compound & symmetry & system & method & remark & surface energy [J/m2] \\
\hline
SrZn2F6 & C2/m & (010) surface, 4.0 Å film & HISS & doubtful: it includes the strain energy of another functional's geometry & 0.41 \\